At the HSE06+D3(BJ)//r2SCAN+rVV10 level, Au_2/β-Si3N4(10-10) with surface NH2 and NH densities of 4.5 and 4.5 nm⁻², respectively (unreacted with the surface) (remark: the same calculation in r2SCAN+rVV10 missed its lab check; may include a change of the surface itself) shows an energy change on going from the flat-lying to the heaped or upright form of 0.68 eV.